Simulation summary

Within HSE06-D3(BJ)//r2SCAN+rVV10, the reaction CH3* → CH2* + H* (decomposition of an adsorbed fragment; the group's H moves to a surface Si atom that is two bonds from its site) at two neighbouring top atoms (Si-CH3 and bare Si) on otherwise H-covered 4H-SiC(0001) (0.98 nm² cell) (remark: r2SCAN+rVV10 missed its lab check on barriers) is found to have an activation barrier of 1.39 eV and a reverse barrier of 0.81 eV.